Computed values

CrRh6Ga in P4/mmm, tetragonal by r²SCAN → average QTAIM atomic volume of Cr 9.4 Å^3, average QTAIM atomic volume of Rh 14.7 Å^3, average QTAIM atomic volume of Ga 11.0 Å^3
Rb3RuOF5 in I4mm by r²SCAN → electron effective mass m* 25.00 m₀
Ba5SrMg6 in Immm, orthorhombic by r²SCAN → interband part of Im ε(ω) at a photon energy of 3 eV 6.9, interband part of Im ε(ω) at a photon energy of 5 eV 2.1
La2TiPt3Si4 in P-4m2, tetragonal by r²SCAN → Fermi-level density of states 0.37 per eV per atom
(NH4)2NbCl6 in Fm-3m, cubic by r2SCAN+rVV10 → d_NN(N–H) 1.03 Å, d_NN(Nb–Cl) 2.42 Å
BaP2TeO8 in C2/m, monoclinic by r²SCAN → electron effective mass m_e* along the b direction 1.2 m₀, m_e* at 14° from c 1.8 m₀, electron effective mass at 14° from the normal to the bc plane 5.7 m₀
Ca4N2HBr in R-3m, rhombohedral by r²SCAN → in-plane (ab) hole effective mass 4.6 m₀
CaRhAs2 in Cmcm by r²SCAN → average net Bader charge per Ca atom 1.44 e, average net Bader charge per Rh atom -0.47 e, average net Bader charge per As atom -0.49 e
CsCuF6 in R-3m by r2SCAN shifted to the HSE06 gap → photon energy hν at the 1 per micron onset of direct absorption 2.91 eV, calculated absorption onset energy minus bandgap 0.24 eV, photon energy hν at the 10 per micron onset of direct absorption 3.07 eV, α at 589 nm (direct transitions only) 0.00 per μm, ideal solar cell efficiency for a 0.5 μm thick absorber with direct absorption only 5.0 %
Ag2BiGeS4 in Pmn21, orthorhombic by r2SCAN+rVV10 → Fermi-level density of states 0.17 per eV per atom
La2MgRh3P4 in P-4m2, tetragonal by r²SCAN → PDOS(E_F) of lanthanum 5d orbitals per eV per atom of La 0.31, PDOS(E_F) of lanthanum 4f orbitals per eV per atom of La 0.087, PDOS(E_F) of rhodium 4d orbitals per eV per atom of Rh 0.43, PDOS(E_F) of phosphorus 3p orbitals per eV per atom of P 0.24
Ba4Se3S in R-3m by r2SCAN + SOC → split-off energy Δ_so 0.36 eV, hole-band spin splitting 0.00 meV, valence-band linear Rashba/Dresselhaus spin-splitting coefficient 0.00 eV Å, energy separation of the spin-split conduction bands 0.00 meV, spin-splitting coefficient α for conduction electrons 0.00 eV Å
La2Ni5Pt5 in Pmmm, orthorhombic by r²SCAN → Fermi-level density of states 0.69 per eV per atom
Cu3Mn4O12 in Immm, orthorhombic by r2SCAN+U → copper 3d occupation number per atom 9.1, Cu 3d-band center vs. E_F (occupied states) -4.35 eV, manganese 3d occupation number per atom 4.8, Mn 3d-band center vs. E_F (occupied states) -4.71 eV, oxygen 2p occupation number per atom 4.9, O 2p-band center vs. E_F (occupied states) -3.74 eV
AgAm2Cl8 in C2/m, monoclinic by r2SCAN+rVV10 → formation energy per atom -1.88 eV per atom
YZrP2 in P4/mmm by r²SCAN → Fermi-level density of states 0.32 per eV per atom
Ba4OBr6 in P63mc, hexagonal by r2SCAN+rVV10 → average QTAIM atomic volume of Ba 26.8 Å^3, average QTAIM atomic volume of O 17.0 Å^3, average QTAIM atomic volume of Br 38.9 Å^3
NbVMn2 in Pmma, orthorhombic by r²SCAN → maximum ρλ over the transport axes 12.2 ×10⁻¹⁶ Ω m², spin polarization P of the electric current 10 %
Rh5B2 in C2/c, monoclinic by r²SCAN → interband part of Im ε(ω) at a photon energy of 0.5 eV 183, interband part of Im ε(ω) at a photon energy of 0.75 eV 105, interband part of Im ε(ω) at a photon energy of 1 eV 67, interband part of Im ε(ω) at a photon energy of 1.25 eV 45, interband part of Im ε(ω) at a photon energy of 1.5 eV 34, interband part of Im ε(ω) at a photon energy of 2 eV 22
Sr7Nb6O21 in R-3, rhombohedral by r²SCAN → average net Bader charge per Sr atom 1.64 e, average net Bader charge per Nb atom 2.71 e, average net Bader charge per O atom -1.32 e
FrYSe4 in P4/nbm, tetragonal by r2SCAN + SOC → E_g (r2SCAN+SOC) 0.78 eV
ZnGa6Sn in P-1, triclinic by r²SCAN → formation energy per atom 0.12 eV per atom
Sr6Au3P in P21/c by r²SCAN → plasma frequency 1.12 eV, Fermi-surface rms average of v_F 1.80 ×10⁵ m/s, product of electrical resistivity ρ and carrier mean free path λ 78.1 ×10⁻¹⁶ Ω m², ω_p,min 1.02 eV, highest plasma frequency ω_p in any direction 1.19 eV, ρλ product along the best axis 71.6 ×10⁻¹⁶ Ω m²
C16H12Cd3N2O16 in P-1, triclinic by r2SCAN+rVV10 → carbon 2p occupation number per atom 2.4, band center ε_2p − E_VBM of occupied C states -5.26 eV, oxygen 2p occupation number per atom 4.8, band center ε_2p − E_VBM of occupied O states -3.05 eV
VOF2 in P1, triclinic by r2SCAN+U → μ_0M_s 0.23 T
BaCa3Pt in Pmn21 by r2SCAN+rVV10 → atomic volume 39.4 A^3/atom
Rb4SrMn3F12 in Im-3m, cubic by r2SCAN+U → d_NN(Mn–F) 2.04 Å, d_NN(Sr–F) 2.32 Å, d_NN(Rb–F) 3.08 Å
Ca3NiZn in C2/m, monoclinic by r²SCAN → interband part of Im ε(ω) at a photon energy of 3 eV 5.6, interband part of Im ε(ω) at a photon energy of 5 eV 2.6
Ti2Ta4Al3C3 in C2/c by r²SCAN (remark: metallic, and in good metals electrons carry most of the heat) → B/G 1.38, longitudinal wave velocity 6.31 km s⁻¹, transverse speed of sound 3.84 km s⁻¹, average elastic wave velocity v_m 4.24 km s⁻¹, Debye temperature (Θ_D) 522 K, minimum lattice thermal conductivity 1.3 W m-1 K-1
Hf2CuZn3 in Pmm2, orthorhombic by r²SCAN → density of states at the Fermi level with spin-orbit coupling 0.68 per eV per atom, cohesive energy E_c including the spin-orbit interaction 3.62 eV per atom
Ni3Ir in P63/mmc, hexagonal by r²SCAN → unscreened free-carrier plasma energy ħω_p 5.32 eV, lowest unscreened intraband plasma energy over electric-field directions 5.21 eV, plasmonic figure of merit −ε′/ε″ at 633 nm 0.40, solar-weighted absorptance of an optically thick sample 30 %, visible light transmittance of a 10 nm film 14 %, spectral extent of optical hyperbolicity 0.00 eV
CaPdAg3 in P21/m, monoclinic by r²SCAN → zz component of the Ca electric-field-gradient tensor in its principal axis system -1.10 ×10²¹ V/m², asymmetry parameter of the electric field gradient at Ca 0.49, modulus of the calcium nuclear quadrupole coupling e²Qq/h 1.09 MHz, highest NQR transition frequency for Ca 0.228 MHz, zz component of the Pd electric-field-gradient tensor in its principal axis system -3.71 ×10²¹ V/m², asymmetry parameter of the electric field gradient at Pd 0.56